DFT results

compound & space group & case & functional & remark & result \\
\hline
BaCd & Pm-3m & (221) surface & r²SCAN & perhaps lowered by a distortion & γ_surf 0.5 J/m^2 \\
triclinic Na₆Hf₂O₇ & P-1, #2 & - & r²SCAN & - & formation enthalpy -2.5 eV/atom \\
tetragonal Ni₄Si(231) & I4/m, #87 & spin-unpolarized & r²SCAN & - & γ_surf 2.2 J/m^2 \\
monoclinic NiVO₄ & C2/c, #15 & temperature: 300 & Boltzmann equation in r²SCAN & without scattering by spins & Tr(κ_L)/3 at 300 K from DFT (r2SCAN) and the Boltzmann transport equation 11.77 W m⁻¹ K⁻¹; κ_lat along the lowest-conductivity axis (T = 300 K, BTE, r²SCAN) 8.72 W m⁻¹ K⁻¹; κ_L,max/κ_L,min at 300 K (r2SCAN, BTE) 1.74 \\
orthorhombic LiMg₂Ag₂ & Cmcm, #63 & - & r²SCAN & - & ρ_calc 5.06 g/cm^3; formation energy with respect to competing phases 12 meV atom⁻¹; E_coh per atom 2.33 eV/atom; density of states at the Fermi level 0.29 per eV per atom \\
trigonal Cd₃Te₂S & P3m1, #156 & - & Boltzmann equation in r²SCAN & - & relative coherence contribution to the lattice thermal conductivity at 300 K (BTE, r2SCAN) 2.25 %; κ_L,max/κ_L,min at 300 K (r2SCAN, BTE) 1.06; κ_lat along the lowest-conductivity axis (T = 300 K, BTE, r²SCAN) 3.56 W m⁻¹ K⁻¹; average phonon linewidth-to-frequency ratio at 300 K from the Boltzmann transport equation with r2SCAN 2.93 %; Tr(κ_L)/3 at 300 K from DFT (r2SCAN) and the Boltzmann transport equation 3.70 W m⁻¹ K⁻¹ \\
rhombohedral HgZnSeS & R3m, #160 & - & r²SCAN & - & phononic thermal conductivity κ_ph parallel to the crystallographic a axis at 300 K from the BTE at the r2SCAN level 2.43 W m⁻¹ K⁻¹; BTE-calculated b-direction phonon thermal conductivity κ_ph at 300 K in r2SCAN 2.43 W m⁻¹ K⁻¹; κ_ph ∥ c (300 K, BTE, r2SCAN) 1.21 W m⁻¹ K⁻¹; cutoff MFP giving half of the total lattice thermal conductivity at 300 K by the BTE with the r2SCAN meta-GGA 14.6 nm; average LTC at 300 K excluding isotope scattering, from r2SCAN Boltzmann transport calculations 2.05 W m⁻¹ K⁻¹; Γ_4ph/Γ_total of heat-carrying phonons at 300 K (r2SCAN, BTE) 33.5 % \\
monoclinic Er₃Ni₂Ga₄ & C2/m, #12 & - & anisotropic Eliashberg theory in PBEsol & - & superconducting critical temperature T_c (anisotropic Migdal–Eliashberg) 2.5 K \\
monoclinic NaP₂ & C2/m, #12 & - & phonons at Γ and the response to a field (r²SCAN) & - & ε_static as supplied to AMSET 11.5; effective polar phonon frequency in energy units 22 meV \\
Ni7Zn6Ge2 & Fd-3m & - & r²SCAN & - & net magnetic moment μ 0.0 μB/atom \\
cubic ZrNbFe₄(210) & F-43m, #216 & - & r²SCAN & - & γ_surf 2.6 J/m^2 \\
tetragonal LiCu₂SbS₄ & I-42m, #121 & - & HSE06 & - & theoretical minimum direct band gap 1.51 eV; ρ_calc 3.91 g/cm^3; formation energy with respect to competing phases -1 meV atom⁻¹ \\